Simulation summary

the reaction SiI2CH2CHCH2* → CH2CHCH2* + SiI2* on Si-terminated PtSi(011) (axes b < a < c); rev-vdW-DF2 (remark: this method missed its lab check; a lower path, on which other bonds change too, may exist); activation energy from the adsorbed reactant 1.37 eV
H loss from cyclo[CCH2CH2CH(O)CHCH2CH2CH]* to the surface, giving cyclo[CCH(O)CH2CH2CCHCH2CH2]* + H*, on Ru(0001); RPBE//rev-vdW-DF2; activation energy from the adsorbed reactant 0.34 eV
reaction Al(CH3)3* → Al(CH3)2* + CH3* on Al-terminated θ-CuAl2(001) precovered with 2.2 hfac per nm², 1.83 nm² cell, hfac: hexafluoroacetylacetonate; RPBE//rev-vdW-DF2 (remark: the layer rearranges into a lower form than its reference; the surface itself rearranges; counts from the reactant's rearranged layer; the search may have missed a lower arrangement of the layer; the reactant is unbound in this method, so this means little); activation energy from the adsorbed reactant 1.29 eV
the reaction cyclo[C(CCHO)CCHCHCH]* → cyclo[C(CCH)CCHCHCH]* + O* on Rh(211); RPBE//rev-vdW-DF2; activation energy from the adsorbed reactant 1.28 eV
Mo(NH)Cl2* dissociation to MoCl2* + NH* on β-Mo2N(001) (Mo/N termination); optB88-vdW//rev-vdW-DF2 (remark: the same calculation in rev-vdW-DF2 missed its lab check); activation energy from the adsorbed reactant 0.95 eV
the reaction SiICH3* → CH3* + SiI* on Si-terminated TiSi(210) (axes b < c < a); r2SCAN+rVV10//rev-vdW-DF2 (remark: the same calculation in rev-vdW-DF2 missed its lab check); activation energy from the adsorbed reactant 1.36 eV
dissociation step *Al(C2H5)Cl → *AlCl + *C2H5 on the (110) facet of RhAl terminated by both Al and Rh; rev-vdW-DF2 (remark: this method missed its lab check); activation energy from the adsorbed reactant 0.53 eV
the reaction MoO(OH)Cl2* → MoOCl2* + OH* on Mo(110); optB88-vdW//rev-vdW-DF2 (remark: the same calculation in rev-vdW-DF2 missed its lab check; the saddle has no imaginary mode on a rigid slab; further bonds break past the saddle); activation energy from the adsorbed reactant 0.46 eV
elementary step HCHO* → HCO* + H* on F-covered Ir(111) with 13.6 preadsorbed F atoms per nm², 1.03 nm² surface supercell; optB88-vdW//rev-vdW-DF2 (remark: the same calculation in rev-vdW-DF2 missed its lab check on clean surfaces' barriers); activation energy from the adsorbed reactant 0.70 eV; reverse barrier referenced to the products adsorbed separately 0.91 eV
decomposition of chemisorbed or physisorbed SiH2I2 to surface-bound SiH2I and I on Co/Si-terminated CoSi(100); rev-vdW-DF2 (remark: this method missed its lab check; an adsorbate has partly split; it probably has a faster way to split); activation energy from the adsorbed reactant 0.10 eV
NO* dissociation to N* + O* over the Si-terminated C54-TiSi2(111) slab; optB88-vdW//rev-vdW-DF2 (remark: the same calculation in rev-vdW-DF2 missed its lab check); activation energy from the adsorbed reactant 0.02 eV
the reaction Ti(N(CH3)2)2(NH3)Cl2* → Ti(N(CH3)2)2Cl2* + NH3* on N/Ti-terminated TiN(100); optB88-vdW//rev-vdW-DF2 (remark: the same calculation in rev-vdW-DF2 missed its lab check); activation energy from the adsorbed reactant 1.23 eV
reaction cyclo[C(CH2CH3)(SiH)CHCHCHCH]* → cyclo[C(CH2CH3)(Si)CHCHCHCH]* + H* on Ni/Si-terminated NiSi(010) (axes b < a < c); rev-vdW-DF2 (remark: this method missed its lab check); activation energy from the adsorbed reactant 0.41 eV
Ta(NH2)F2* → Ta(NH)F2* + H* on the N-terminated ε-TaN(10-11) surface; RPBE//rev-vdW-DF2; activation energy from the adsorbed reactant 1.22 eV
MoSi2(112) surface reaction MoOCl4* → MoCl4* + O* (tetragonal structure, Si-terminated slab, 12.1 at./nm² of preadsorbed O), 1.24 nm² surface supercell; r2SCAN+rVV10//rev-vdW-DF2 (remark: the same calculation in rev-vdW-DF2 missed its lab check on clean surfaces' barriers; the surface itself rearranges; an adsorbed state may be short-lived; it may split as it lands; the layer has a lower arrangement that the search missed; the barrier may be too high, as the path starts above the reactants' lowest state; may include a further rebuilding of the surface); activation energy from the adsorbed reactant 2.53 eV
decomposition of chemisorbed or physisorbed CH2CHCH2 to surface-bound CH2CHCH and H on Al/Ir-terminated IrAl(110); rev-vdW-DF2 (remark: this method missed its lab check); activation energy from the adsorbed reactant 0.90 eV
*AlCl2F → *AlCl2 + *F on Al3Ti(110) (Al-terminated); rev-vdW-DF2 (remark: this method missed its lab check); activation energy from the adsorbed reactant 0.60 eV; saddle-point energy with respect to the gaseous reactant -1.53 eV
reaction Sc(cyclo[CCHCHCHCH])* → Sc* + cyclo[CCHCHCHCH]* on Al/Sc-terminated Al3Sc(111) precovered with 10.3 N per nm², 1.16 nm² surface supercell; optB88-vdW//rev-vdW-DF2 (remark: the same calculation in rev-vdW-DF2 missed its lab check on clean surfaces' barriers; the surface itself rearranges; the layer rearranges into a higher form than its reference, and a lower one may exist; the barrier may be far too high, as the path may not begin at the reactant's lowest pose; the saddle has no imaginary mode on a rigid slab; may include a further rebuilding of the surface); activation energy from the adsorbed reactant 1.20 eV
SiI3N(C(CH3)(NCH3))(CH3)_ad → SiI2N(C(CH3)(NCH3))(CH3)_ad + I_ad on NiSi2(111) (Si termination); RPBE//rev-vdW-DF2 (remark: a lower, chelated state may have been missed; the reactant is unbound in this method, so this means little); activation energy from the adsorbed reactant 0.02 eV
the reaction CH3CH(CH3)OH* → CH3C(CH3)OH* + H* on Cu(111); r2SCAN+rVV10//rev-vdW-DF2 (remark: the same calculation in rev-vdW-DF2 missed its lab check; the saddle is mainly another motion than the bond's breaking); activation energy from the adsorbed reactant 1.33 eV; saddle-point energy with respect to the gaseous reactant 0.61 eV
reaction cyclo[CH(SiH)CHCHCHCH]* → cyclo[CH(Si)CHCHCHCH]* + H* on Si-terminated CoSi2(111); r2SCAN+rVV10//rev-vdW-DF2 (remark: the same calculation in rev-vdW-DF2 missed its lab check); activation energy from the adsorbed reactant 0.91 eV
dissociation step *CH2C(O)CHC(C)O → *CH2C(O)CHCO + *C on the (0001) facet of Co; r2SCAN+rVV10//rev-vdW-DF2 (remark: the same calculation in rev-vdW-DF2 missed its lab check; its magnetic state may differ from rev-vdW-DF2's); activation energy from the adsorbed reactant 1.36 eV
reaction Ru(cyclo[CCHCHCHCH])(Cp)* → Ru(Cp)* + cyclo[CCHCHCHCH]* on Ru/Si-terminated CsCl-type RuSi(110); rev-vdW-DF2 (remark: this method missed its lab check; the saddle has no imaginary mode on a rigid slab; the barrier may be too low, as DFT didn't follow the whole path); activation energy from the adsorbed reactant 1.12 eV